Computed values

A 2D slab of Bi3Sb3Se3Te2S4 was studied in DFT (LDA) (remark: doubtful: it includes the strain energy of another functional's geometry), where its alloy formation energy referenced to the corresponding BiSbSeTe2 and BiSbSeS2 sheets equals 0.060 meV atom⁻¹.

A sheet of Bi3Sb3Se3Te5S was studied in DFT-r2SCAN (remark: doubtful: it includes the strain energy of another functional's geometry), where its alloy formation energy referenced to the corresponding BiSbSeTe2 and BiSbSeS2 sheets equals -3.308 meV atom⁻¹.